Calculated properties

- LiSi (lithium monosilicide) in I41/a, no. 88: r2SCAN imaginary dielectric function ε2 (interband only) at 3 eV 17, imaginary dielectric function ε2 (interband only) at 5 eV 10
- CsMnZrSe3 in Cmcm: r²SCAN+rVV10 magnetization 0.28 T, spin polarisation at the Fermi level -100 %
- LaPd12 in I4/mmm, no. 139: r2SCAN average QTAIM atomic volume of La 20.3 Å³, average QTAIM atomic volume of Pd 16.3 Å³
- Ca2MnO4 (dicalcium manganate) in I41/acd, no. 142: r2SCAN average manganese spin moment with its induced spin polarisation included 2.94 μB